| Compound | System | Theory | Remark | Result |
|---|---|---|---|---|
| Hf(NH3)Br* dissociation to Hf(NH2)Br* + H* on the HfN(100) surface exposing both Hf and N | - | RPBE//rev-vdW-DF2 | this method puts whole depositions too far uphill | reaction energy (each species adsorbed separately) -1.58 eV |
| Mn-substituted InGaZnO4 (R3m, 11.1% of the In sublattice, 1.4×10²¹ cm⁻³) | gallium and zinc occupying different crystal layers, neutral dopant superlattice, r2SCAN cell parameters of the undoped host, SOC excluded | HSE06 on r²SCAN geometries | not checked against measurements | calculated band gap of the undoped host 2.995 eV |
| a-InZnO (In:Zn = 2:1) | O atom (bonded to 3 In and 1 Zn; 3.73 Å from the defect) at an O vacancy holding one H (charge +1; as H on metal; the missing O was bonded to 2 In and 2 Zn; nearest metals Zn at 1.8 Å, Zn at 2.0 Å, In at 2.1 Å, In at 3.0 Å and In at 3.7 Å) | HSE06 on r²SCAN geometries | such values missed their lab check; a learned potential made the glass; includes a lasting rearrangement of the glass; the sign means little, as η is near 1 | quadrupole coupling C_Q of ¹⁷O -2.81 MHz |
| gas-phase dissociative electron attachment e⁻ + TeH(NEt2) → Te(NEt2)⁻ + H | - | CCSD(T)//ωB97X-D3(BJ) | not checked against measurements | thermochemical threshold energy at 0 K 0.80 eV |